DFT results

formula & case & method & remark & result \\
\hline
hydrogenated amorphous silicon (a-Si:H) containing 10% hydrogen (H12Si108 supercell) & one NO molecule & rev-vdW-DF2 on r²SCAN+rVV10 geometries & not checked against measurements; a learned potential made the glass; the search can miss sites where the gas takes an electron or reacts; for the intact gas, which may also react with the glass; may be too low, as a cell with no path isn't counted; in some cells the gas reacts beyond the saddle & barrier to permeation (highest point of the easiest path through the glass, relative to the free gas, median from one cell) 1.10 eV; barrier to diffusion (highest point of the easiest path through the glass, relative to the lowest site, median from one cell) 1.26 eV \\
glassy SiO2 & one Xe atom, at the migration bottleneck of one glass model, inside a ring with 9 Si and 9 O members, centred 2.21 Å from the nearest atom before gas insertion, tightest contact 2.81 Å from guest Xe to host O & r²SCAN+rVV10 & not checked against measurements; a learned potential made the glass & permeation barrier (highest point on the lowest-barrier path through the glass, relative to the free gas) 2.40 eV; diffusion activation energy E_D (maximum along the most favourable pathway through the glass, measured from the most stable site) 2.85 eV; zero-point energy correction to the permeation barrier 0.02 eV \\